Computed values

## free-standing (111) slab of monoclinic (P21/c) Hf₀.₅Zr₀.₅O₂ with 5 cation layers, interleaved Hf and Zr planes, top and bottom surfaces each with 1 HCl adsorbed per 49 Å² cell
r2SCAN+rVV10 results
remark: not checked against measurements; sensitive to the arrangement of H
absolute difference in E_vac between the top and bottom surfaces: 0.03 eV
ionisation potential shift relative to the clean slab (measured from the bulk valence band maximum, averaged over the two faces): 0.82 eV

## free-standing (010) slab of polar orthorhombic (Pca21) HfO₂ with 4 cation layers, polar c axis, coverage of 2 H₂O per 26 Å² on each face
r2SCAN on r2SCAN+rVV10 geometries results
remark: not checked against measurements; sensitive to the arrangement of H
absolute difference in E_vac between the top and bottom surfaces: 0.00 eV

## unsupported (100) nanosheet comprising 6 cationic layers of antipolar Pbca-ZrO₂, indexed with a = 10.1 Å, b = 5.3 Å, c = 5.1 Å, coverage of 2 HF per 27 Å² on each surface
r2SCAN+rVV10 results
remark: not checked against measurements; sensitive to the arrangement of H
absolute difference in E_vac between the top and bottom surfaces: 0.00 eV
ionisation potential shift relative to the clean slab (measured from the bulk valence band maximum, averaged over the two faces): 0.26 eV